Calculated properties

Q: What does HSE06 on r²SCAN geometries give for a Zn atom (bonded to 4 O; 3.33 Å from the defect) at an O vacancy (charge 0; the missing O was bonded to 1 In, 1 Ga and 1 Zn; nearest metals Zn at 2.2 Å, In at 2.2 Å, Ga at 2.6 Å, Zn at 3.2 Å and Zn at 3.3 Å) in amorphous InGaZnO4 of low density (5.53 g/cm³) (remark: such values missed their lab check; a learned potential made the glass; it may ionize in a larger cell)?
A: The C_Q (e²qQ/h) of ⁶⁷Zn is 8.1 MHz.